First-principles data

bare Ru(0001) versus amorphous Si3N4 with 4.3 NH2 and 4.3 NH per nm², initial uptake of bis(2,4-dimethylpentadienyl)ruthenium after the inhibitor acetic acid (100 Pa; a layer with a one-molecule gap in each cell wherever it stays), P_prec = 10 Pa by transition-state theory on optB88-vdW//r2SCAN+rVV10 (no better than guessing on published processes) (remark: r2SCAN+rVV10 missed its lab check on sticking probabilities; first steps on ideal surfaces, not a film's selectivity; one patch of a glass that a learned potential made; the slab has a lower form; this approach missed its lab check on selectivity; uptake on Ru(0001) is rough; uptake on Si3N4 may be too low) -> log10(R_Ru(0001)/R_Si3N4) for uptake at 150 °C 8.5, log10(R_Ru(0001)/R_Si3N4) for uptake at 250 °C 6.8, log10(R_Ru(0001)/R_Si3N4) for uptake at 350 °C 5.6